First-principles data

| Crystal | Space group | Functional | Formation energy [eV/atom] |
|---|---|---|---|
| tetragonal F6K2LaNa | P4/mbm | DFT-PBEsol | -3.22 |